[r²SCAN] Ba₂AsF₇ (C2/c): volume per atom = 16.8 A^3/atom
[HSE] Ba2EuPuO6 (P21/c): calculated band gap Eg = 3.12 eV
[r²SCAN+rVV10] C₁₁H₁₀N₂ (P1̄): me* (DOS) = 6.7 m0, Nc at 300 K = 4.4e+20 cm^-3, gap to the next-higher conduction band = 0.13 eV, effective hole mass = 4.2 m0, hole density-of-states effective mass = 7.8 m0, effective density of states in the valence band at 300 K = 5.5e+20 cm^-3
[r²SCAN] Ca3PtN (Pnma): volume-specific absorption cross-section σ_abs/V of a small sphere in H₂O (400–700 nm) = 14 μm²/μm³, volume-specific absorption cross-section σ_abs/V of a small sphere in H₂O (700–1350 nm) = 14 μm²/μm³